Computed values

[r2SCAN] CeSbN (P4/nmm): reflectance trough wavelength = 670 nm, reflectivity at the dip = 48 %
[r2SCAN] ordered Ba0.5Ca0.5Au (Amm2): reflectance trough wavelength = 520 nm, reflectivity at the dip = 31 %